DFT results

Cl-terminated Si(100)-(2×1) (one Cl per dimer atom), surface Si atom (bonded to 3 Si, and to Br of the adsorbate; 1.9 Å below the adsorbate-free surface's top heavy atom) beside reacted HfBr4 (split into Br3ClHf (with Cl from the slab, with no bond to the surface) and Br (on Si)), adsorption density 0.85 nm⁻² / r2SCAN+rVV10 (remark: other products may be lower) / minimum Si–Si bond length: 2.36 Å / maximum Si–Si bond length: 2.42 Å / surface–adsorbate Si–Br bond length: 2.22 Å